compound & space group & functional & result \\
\hline
rhombohedral Cs2NaGaF6 & R-3m & r2SCAN & nearest neighbours (Ga–F) 1.90 Å; nearest neighbours (Na–F) 2.26 Å; nearest neighbours (Cs–F) 3.11 Å \\
monoclinic CuZnV2O7 & C2 & r2SCAN & nearest neighbours (V–O) 1.65 Å; nearest neighbours (Cu–O) 1.90 Å; nearest neighbours (Zn–O) 1.97 Å \\
trigonal SrCa3Zn8 & P3m1 & r2SCAN & nearest neighbours (Zn–Zn) 2.69 Å; nearest neighbours (Ca–Zn) 3.13 Å; nearest neighbours (Sr–Zn) 3.22 Å \\
monoclinic AgTa2Te4 & Pm & r2SCAN+rVV10 & nearest neighbours (Ag–Te) 2.69 Å; nearest neighbours (Ta–Te) 2.76 Å \\
RaCa2MgSi2O8 & P-3 & r2SCAN & nearest neighbours (Si–O) 1.61 Å; nearest neighbours (Mg–O) 2.09 Å; nearest neighbours (Ca–O) 2.31 Å; nearest neighbours (Ra–O) 2.84 Å \\
MgMnSn & P4/nmm & r2SCAN & nearest neighbours (Mn–Sn) 2.77 Å; nearest neighbours (Mg–Sn) 2.92 Å \\
monoclinic Ba2Sn3S8 & C2/m & r2SCAN+rVV10 & nearest neighbours (Sn–S) 2.53 Å; nearest neighbours (Ba–S) 3.05 Å \\
cubic Sr3SnN & Pm-3m & r2SCAN+rVV10 & nearest neighbours (Sr–N) 2.61 Å; nearest neighbours (Sr–Sn) 3.69 Å \\
Pt4InBi12 & Im-3 & r2SCAN+rVV10 & nearest neighbours (Pt–Bi) 2.78 Å; nearest neighbours (In–Bi) 3.68 Å \\
tetragonal Mg4IrGa & I4/mcm & r2SCAN & nearest neighbours (Ir–Ga) 2.68 Å; nearest neighbours (Mg–Ir) 2.71 Å \\
orthorhombic Ca2RhZn2 & Immm & r2SCAN & nearest neighbours (Rh–Zn) 2.54 Å; nearest neighbours (Ca–Zn) 3.12 Å \\
orthorhombic La2Mg3Ge6 & Cmcm & r2SCAN & nearest neighbours (Ge–Ge) 2.49 Å; nearest neighbours (Mg–Ge) 2.73 Å; nearest neighbours (La–Ge) 3.22 Å \\
CoPd3Zn4 & P4/mmm & r2SCAN & nearest neighbours (Co–Zn) 2.54 Å; nearest neighbours (Pd–Zn) 2.63 Å \\
tetragonal Y2Ga8Al & P4/mmm & r2SCAN & nearest neighbours (Ga–Al) 2.60 Å; nearest neighbours (Ga–Ga) 2.77 Å; nearest neighbours (Y–Ga) 2.98 Å \\
tetragonal HfPd5As & P4/mmm & r2SCAN & nearest neighbours (Pd–As) 2.53 Å; nearest neighbours (Hf–Pd) 2.82 Å; nearest neighbours (Pd–Pd) 2.82 Å \\
PdGeTe & P213 & r2SCAN & nearest neighbours (Pd–Ge) 2.56 Å; nearest neighbours (Ge–Te) 2.70 Å \\